First-principles data

Calculations on bulk solid Be4(NO3)6O (crystallizing as discrete molecules in P3, with Z = 3 for the primitive cell) with PBE0-D4//rev-vdW-DF2 (remark: the same calculation in rev-vdW-DF2 missed its lab check on differences between like compounds; melting and decomposition are ignored) yield a log10(p_vap/Pa) at 25 °C of -0.2, a log10(p_vap/Pa) at 75 °C of 2.3, a log10(p_vap/Pa) at 125 °C of 4.2, a log10(p_vap/Pa) at 175 °C of 5.7 and a subl. temp. (VP = 1 mmHg) of 344 K. With r2SCAN+rVV10//rev-vdW-DF2, we obtain for solid C3H9BF3P (SMILES C[P+](C)(C)[B-](F)(F)F) (molecular crystal, SG P21/m, 2 f.u./primitive cell) (remark: the same calculation in rev-vdW-DF2 missed its lab check on differences between like compounds; melting and decomposition are ignored) a log10(p_vap/Pa) at 25 °C of -2.2, a log10(p_vap/Pa) at 50 °C of -0.8, a log10(p_vap/Pa) at 100 °C of 1.4, a log10(p_vap/Pa) at 150 °C of 3.0 and a subl. temp. (VP = 1 mmHg) of 394 K. Calculations on solid Ga2(C5H10N)2(Me)4 (C5H10N has SMILES [NH-]C1CCCC1) (molecular crystal, space group P21, hypothetical packing copied from the Al analogue) with r2SCAN-D4//rev-vdW-DF2 (remark: the same calculation in rev-vdW-DF2 missed its lab check on differences between like compounds; melting and decomposition are ignored; this method overstates metal-organics' vapor pressures, on average over tenfold) yield a log10(p_vap/Pa) at 25 °C of -1.2, a log10(p_vap/Pa) at 75 °C of 1.5, a log10(p_vap/Pa) at 125 °C of 3.6, a log10(p_vap/Pa) at 175 °C of 5.2 and a subl. temp. (VP = 1 mmHg) of 361 K.